DFT results

C4H2B3N3 (R3m) by r²SCAN+rVV10 => density 2.30 g/cm³, energy above competing phases 28 meV/atom, cohesive energy 6.46 eV/atom
GaTeBr (P3m1) by r²SCAN+D4 => density 4.72 g/cm³, energy above competing phases 21 meV/atom; vs expt.: GaTeBr (phase not stated): density = 4.83 g/cm³